DFT results

Compound  Case  Method  Result
subsurface carbon occupying an interstitial position in Al-terminated RuAl(100)  1.4 carbon atoms per nm², in the most stable of the sites lying 2.15 to 4.3 Å under the surface  rev-vdW-DF2  largest shift in a host atom's position 0.49 Å; host deformation energy 1.35 eV
subsurface F interstitial in Mo(110)  F coverage 5.3 atoms/nm² (3 per cell), most weakly bound atom at its most stable site 2.15–4.3 Å below the surface, the rest staying adsorbed  rev-vdW-DF2  maximum host displacement Δr_max due to all F atoms in the cell 0.49 Å; substrate deformation energy per supercell caused by all its F atoms 2.45 eV
subsurface N interstitial in Rh(111)  nitrogen overlayer of 5.3 atoms/nm² (3 per cell), most loosely bound atom at its most stable interstitial site within a depth of 2.15 Å, others left adsorbed  rev-vdW-DF2  maximum host displacement Δr_max due to all N atoms in the cell 0.68 Å; substrate deformation energy per supercell caused by all its N atoms 1.56 eV
transition state for C diffusion into Co/Si-terminated CoSi(100)  C areal density 1.3 nm⁻², path endpoints: lowest-energy sites on the surface and up to 2.15 Å below it  rev-vdW-DF2  largest shift in a host atom's position 0.79 Å; host deformation energy 1.43 eV